Calculated properties

hydroxylated anatase TiO2(001) at a terminal OH coverage of 4.7 nm⁻², Ti atom (in Br2Ti; bonded to 2 Br, and to 2 O of the surface) of the adsorbed product of the step O-H* + O-TiBr3* → (O)2TiBr2* + HBr (earlier: TiBr4 binds at O-H and loses Br as HBr), coverage 0.78 per nm² by r²SCAN+rVV10 (remark: the real surface's full reconstruction is left out; the product may have lower forms) -> bond length Ti-Br 2.37 Å, bond length Ti-O (to the surface) 1.76 Å, height above the adsorbate-free surface's top heavy atom 1.1 Å